DFT results

Crystal, Symmetry, System, Method, Remark, Result
NiTi4C2, Cmcm, "Al_Ni, sublattice concentration 1/6", r²SCAN+rVV10, -, substitution energy 0.58 eV
IrBaP, Cmce, -, DFT-PBEsol, -, formation energy -0.97 eV per atom
PdLa3Ge3, Imm2, -, PET-OMat-S (machine-learned potential), -, lowest optical phonon at the zone centre (negative if imaginary) 36.98 cm⁻¹
In2Ni4Ti3ZrSb2, C2, -, r²SCAN+rVV10, doubtful: it includes the strain energy of another functional's geometry, formation energy -0.59 eV per atom
AlZnPtRu, F-43m, "neutral Zn_Ru, relative to the pure elements, supercell of 32 atoms", DFT-HSE06, doubtful: it includes the strain energy of another functional's geometry, formation energy 0.48 eV
Au3K3As2, R-3m, "neutral K_Au, relative to the pure elements, supercell of 32 atoms", DFT-HSE06, doubtful: it includes the strain energy of another functional's geometry, formation energy 1.32 eV
W3NbSe6Te2, P3m1, -, r²SCAN+rVV10, -, lattice constant a 3.399 Å; lattice constant c 26.56 Å
BaI4, P-1, "(100)-oriented surface, 17.2 Å thin film", DFT-HSE06, -, computed smallest direct gap 2.414 eV
In3Se4, R-3m, "Sr substituting for In (3-fold site), 1 in 12", HSE06+D3(BJ), doubtful, density of states within about 0.4 eV of the Fermi level 0.153 states/eV per atom
MgHf2Zr, P4mm, -, DFT-PBEsol, -, bulk modulus 80 GPa
Ti4W, P21/m, "(010) surface, 4.6 Å film", HISS, doubtful: it includes the strain energy of another functional's geometry, surface energy 2.37 J/m²
MoWCr2N4, P-6m2, "(11-20)-oriented surface, 5.6 Å thin film", DFT-HSE06, -, net magnetic moment 0.51 μB per atom
GaPd2GdSi2, Cmmm, -, PET-OMat-S (machine-learned potential), -, bulk modulus 112 GPa
Rh2CuSi, Fm-3m, "Pd substituting for Rh, 1 in 16", MACE-MPA-0 (machine-learned potential), -, substitution energy 0.28 eV
chromium selenide bromide, P3m1, -, r²SCAN+rVV10, -, hole mass (harmonic mean over directions) 1.399 m_e; shear modulus (Hill average) 18.86 GPa; Young's modulus (Hill average) 47.20 GPa; elastic constant C11 106.8 GPa; elastic constant C12 25.72 GPa; elastic constant C13 11.29 GPa
BiAgF4, I41md, -, BLYP, -, mean electron effective mass 2.18 electron masses
Cu3CaS3, R-3, "Ba_Ca, sublattice concentration 1/8", DFT (LDA), doubtful: it includes the strain energy of another functional's geometry, substitution energy 0.68 eV
hexagonal YGaO3, P63cm, "C substituting for Ga, 1 in 6", PBE0, -, computed widest gap near the Fermi level 3.578 eV; computed gap between filled and empty levels 0.000 eV
AuRbI4O12, P1, "neutral Au_i, relative to the pure elements, supercell of 36 atoms", DFT-r2SCAN, -, formation energy 1.17 eV
AlAu5Pd6, Immm, "(001)-oriented surface, 12.4 Å thin film", DFT-PBEsol, -, work function 5.31 eV
Sn3Pt12Ti, P4/mmm, "neutral V_Pt (site 4 of 5), relative to the pure elements, supercell of 32 atoms", DFT-PBEsol, -, formation energy 1.43 eV
AlIn3P2SbAs, Cm, -, DFT-PBEsol, -, formation energy -0.19 eV per atom
OsScGe, P-62m, "As_Ge (next to 6 Os and 3 Sc), sublattice concentration 1/9", DFT-r2SCAN, -, lattice constant a 6.920 Å; lattice constant c 3.500 Å; mean distance from the doped site to its 9 nearest neighbours 2.571 Å; change in volume per atom 0.416 %
AlGa3P2As2, I4/mmm, -, DFT-HSE06, -, computed band gap 0.00 eV